MACE-MPA-0+D3(BJ) (machine-learned potential) gives LiNaO (space group No. 65) a maximum zone-centre phonon frequency ω_max of the modelled cell of 616.0 1/cm. HSE06 hybrid DFT predicts that Pd4AgGaP (space group P4/mmm) has a density of states within about 0.2 eV of the Fermi energy of 0.306 states/eV per atom.